| crystal | system | method | remark | result |
|---|---|---|---|---|
| amorphous SiBCN containing 8 atomic percent hydrogen (modeled as Si<sub>28</sub>B<sub>24</sub>N<sub>54</sub>C<sub>8</sub>H<sub>10</sub>) | reaction Si-N + CH3OH → Si-OCH3 + H-N of one molecule with one Si-N bond, before exposure to the molecule, at a single typical 1.78 Å bond, target Si 4-fold coordinated by N, leaving N 3-fold by Si at 111° and 122° to the bond | r2SCAN+rVV10 | the glass is a bond-switching model | attacked-Si Bader charge 3.08 e; q<sub>Bader</sub>(leaving N) -2.32 e |
| a-SiCN:H (21 at.% H, Si<sub>46</sub>N<sub>32</sub>C<sub>26</sub>H<sub>28</sub>) | reaction Si-C + H2 → Si-H + H-C of one molecule with one Si-C bond, one reaction site chosen for a low transition state (2.09 Å bond, attacked Si with 2 N and 2 C nearest neighbors, leaving C with 1 H and 3 Si at 101°, 111° and 129° to the bond), evaluated in the pre-reaction complex | r2SCAN+rVV10 | the glass is a bond-switching model | attacked-Si Bader charge 2.80 e; q<sub>Bader</sub>(leaving C) -1.84 e; Bader charge of the molecule's attacking hydrogen -0.01 e; Bader effective charge of the H atom that undergoes transfer -0.02 e |
| a-Hf<sub>2</sub>Si<sub>2</sub>O<sub>5</sub>N<sub>2</sub> | reaction Si-N + H2 → Si-H + H-N of one molecule with one Si-N bond, at one 1.78 Å bond picked for a low product, with the attacked Si bonded to 3 O and 1 N, and the leaving N to 3 Si at angles of 116° and 120° to the bond, with the molecule beside it, before it reacts | r2SCAN+rVV10 | a learned potential made the glass | attacked-Si Bader charge 3.21 e; q<sub>Bader</sub>(leaving N) -2.30 e; Bader charge of the molecule's attacking hydrogen 0.02 e; Bader effective charge of the H atom that undergoes transfer -0.02 e |
| amorphous Si-O-C network in which 9% of the atoms are C and none are H (model stoichiometry Si<sub>42</sub>C<sub>10</sub>O<sub>64</sub>) | reaction Si-O + CH3OH → Si-OCH3 + H-O of one molecule with one Si-O bond, in the cleavage product of an individual 1.67 Å Si–O bond chosen for a low-lying transition state, target Si bearing 4 O, departing O shared by 2 Si, bridging angle 158° | r2SCAN+rVV10 | the glass is a bond-switching model | attacked-Si Bader charge 3.26 e; q<sub>Bader</sub>(leaving O) -1.52 e; Bader effective charge of the O atom originating from the molecule -1.38 e; Bader effective charge of the H atom that undergoes transfer 0.68 e |
| hydrogenated a-SiC containing 42 atom % H (Si<sub>40</sub>C<sub>44</sub>H<sub>60</sub> supercell) | reaction Si-C + HCl → Si-Cl + H-C of one molecule with one Si-C bond, at one 1.88 Å bond picked for a low transition state, with the attacked Si bonded to 3 C and 1 Si, and the leaving C to 2 H and 2 Si at angles of 111°, 111° and 112° to the bond, before the molecule comes | r2SCAN+rVV10 | the glass is a bond-switching model | attacked-Si Bader charge 2.12 e; q<sub>Bader</sub>(leaving C) -1.38 e |
| amorphous SiOCN containing 11 atomic percent hydrogen (modeled as Si<sub>40</sub>O<sub>40</sub>N<sub>18</sub>C<sub>10</sub>H<sub>14</sub>) | reaction Si-O + HCl → Si-Cl + H-O of one molecule with one Si-O bond, at one 1.66 Å bond picked as typical, with the attacked Si bonded to 2 O, 1 N and 1 C, and the leaving O to 2 Si at an angle of 120° to the bond, with the molecule beside it, before it reacts | r2SCAN+rVV10 | the glass is a bond-switching model | attacked-Si Bader charge 3.07 e; q<sub>Bader</sub>(leaving O) -1.62 e; Bader effective charge of the Cl atom originating from the molecule -0.40 e; Bader effective charge of the H atom that undergoes transfer 0.38 e |
| a-Si<sub>2</sub>N<sub>2</sub>O | reaction Si-N + H2S → Si-SH + H-N of one molecule with one Si-N bond, at one 1.75 Å bond picked as typical, with the attacked Si bonded to 1 O and 3 N, and the leaving N to 3 Si at angles of 87° and 134° to the bond, before the molecule comes | r2SCAN+rVV10 | a learned potential made the glass | attacked-Si Bader charge 3.13 e; q<sub>Bader</sub>(leaving N) -2.26 e |
| silicon-rich a-SiN:H ([H] = 13 at.%, cell composition Si<sub>52</sub>N<sub>56</sub>H<sub>16</sub>) | reaction Si-H + H2 → Si-H + H2 of one molecule with one Si-H bond, at one 1.49 Å bond picked for a low transition state, with the attacked Si bonded to 1 H, 2 N and 1 Si, and the leaving H to 1 Si, before the molecule comes | r2SCAN+rVV10 | the glass is a bond-switching model | attacked-Si Bader charge 2.19 e; q<sub>Bader</sub>(leaving H) -0.65 e |
| x = 1.75 composition of a-SiOₓ modeled by Si<sub>40</sub>O<sub>70</sub> | reaction Si-O + HCl → Si-Cl + H-O of one molecule with one Si-O bond, at one 1.62 Å bond picked as typical, with the attacked Si bonded to 3 O and 1 Si, and the leaving O to 2 Si at an angle of 156° to the bond, at the transition state | r2SCAN+rVV10 | the glass is a bond-switching model | attacked-Si Bader charge 2.22 e; q<sub>Bader</sub>(leaving O) -1.53 e; Bader effective charge of the Cl atom originating from the molecule -0.64 e; Bader effective charge of the H atom that undergoes transfer 0.58 e |
| B/P co-doped amorphous silica (3 B and 2 P per 14 Si, Si<sub>28</sub>B<sub>6</sub>P<sub>4</sub>O<sub>75</sub> supercell) | reaction Si-O + H2S → Si-SH + H-O of one molecule with one Si-O bond, at one 1.6 Å bond picked for a low product, with the attacked Si bonded to 4 O, and the leaving O to 1 B and 1 Si at an angle of 140° to the bond, before the molecule comes | r2SCAN+rVV10 | the glass is a bond-switching model | attacked-Si Bader charge 3.28 e; q<sub>Bader</sub>(leaving O) -1.62 e |
| a-Si<sub>4</sub>O<sub>5</sub>N<sub>2</sub> | reaction Si-N + HCl → Si-Cl + H-N of one molecule with one Si-N bond, with the molecule sitting by a typical 1.73 Å bond, before it reacts, whose attacked Si has 2 O and 2 N neighbours and whose leaving N has 3 Si neighbours at 107° and 129° to the bond | r2SCAN+rVV10 | a learned potential made the glass | attacked-Si Bader charge 3.18 e; q<sub>Bader</sub>(leaving N) -2.31 e; Bader effective charge of the Cl atom originating from the molecule -0.37 e; Bader effective charge of the H atom that undergoes transfer 0.36 e |
| porous organosilicate glass (SiCOH) with two methyl groups to three Si (modelled as Si27C18O45H54) | reaction Si-O + H2S → Si-SH + H-O of one molecule with one Si-O bond, at one 1.63 Å bond picked for a low product, with the attacked Si bonded to 3 O and 1 C, and the leaving O to 2 Si at an angle of 151° to the bond, at the transition state | r2SCAN+rVV10 | the glass is a bond-switching model | attacked-Si Bader charge 3.00 e; q<sub>Bader</sub>(leaving O) -1.54 e; Bader effective charge of the S atom originating from the molecule -0.60 e; Bader effective charge of the H atom that undergoes transfer 0.63 e |
| SiO<sub>2</sub> (amorphous, ordinary density, from bond switching) | reaction Si-O + H2 → Si-H + H-O of one molecule with one Si-O bond, before the molecule approaches to attack Si with 4 O neighbours, at one 1.64 Å bond chosen for a low-lying transition state, the departing O joined to 2 Si at 129° to the bond | r2SCAN+rVV10 | the glass is a bond-switching model | attacked-Si Bader charge 3.26 e; q<sub>Bader</sub>(leaving O) -1.63 e |
| amorphous Al2SiO5 | reaction Si-O + H2 → Si-H + H-O of one molecule with one Si-O bond, at one 1.61 Å bond picked as typical, with the attacked Si bonded to 4 O, and the leaving O to 2 Si at an angle of 144° to the bond, in the product | r2SCAN+rVV10 | a learned potential made the glass | attacked-Si Bader charge 3.11 e; q<sub>Bader</sub>(leaving O) -1.50 e; Bader charge of the molecule's attacking hydrogen -0.67 e; Bader effective charge of the H atom that undergoes transfer 0.66 e |
| organosilicate glass (SiCOH) with one methyl group to three Si (modelled as Si30C10O55H30) | reaction Si-O + CH3OH → Si-OCH3 + H-O of one molecule with one Si-O bond, at one 1.63 Å bond picked for a low product, with the attacked Si bonded to 3 O and 1 C, and the leaving O to 2 Si at an angle of 151° to the bond, at the transition state | r2SCAN+rVV10 | the glass is a bond-switching model | attacked-Si Bader charge 3.16 e; q<sub>Bader</sub>(leaving O) -1.57 e; Bader effective charge of the O atom originating from the molecule -1.33 e; Bader effective charge of the H atom that undergoes transfer 0.66 e |
| organosilicate glass (SiCOH) with one methyl group to each Si (modelled as Si22C22O33H66) | reaction Si-CH3 + HBr → Si-Br + CH4 of one molecule with one Si-CH3 bond, at one 1.84 Å bond picked as typical, with the attacked Si bonded to O at 1.63, O at 1.63, O at 1.63 and C at 1.84 Å, and the leaving C to 3 H and 1 Si at angles of 111°, 111° and 111° to the bond, with the molecule beside it, before it reacts | r2SCAN+rVV10 | the glass is a bond-switching model | attacked-Si Bader charge 3.16 e; q<sub>Bader</sub>(leaving C) -0.74 e; Bader effective charge of the Br atom originating from the molecule -0.26 e; Bader effective charge of the H atom that undergoes transfer 0.25 e |
| x = 1.5 composition of a-SiOₓ modeled by Si<sub>44</sub>O<sub>66</sub> | reaction Si-O + HCl → Si-Cl + H-O of one molecule with one Si-O bond, at one 1.66 Å bond picked for a low transition state, with the attacked Si bonded to 2 O and 2 Si, and the leaving O to 2 Si at an angle of 145° to the bond, in the product | r2SCAN+rVV10 | the glass is a bond-switching model | attacked-Si Bader charge 1.43 e; q<sub>Bader</sub>(leaving O) -1.47 e; Bader effective charge of the Cl atom originating from the molecule -0.74 e; Bader effective charge of the H atom that undergoes transfer 0.66 e |
| amorphous ZrSiO4 | reaction Si-O + NH3 → Si-NH2 + H-O of one molecule with one Si-O bond, at one 1.68 Å bond picked as typical, with the attacked Si bonded to 4 O, and the leaving O to 2 Si and 1 Zr at angles of 87° and 123° to the bond, in the product | r2SCAN+rVV10 | a learned potential made the glass; other bonds change too | attacked-Si Bader charge 3.20 e; q<sub>Bader</sub>(leaving O) -1.50 e; Bader effective charge of the N atom originating from the molecule -1.62 e; Bader effective charge of the H atom that undergoes transfer 0.68 e |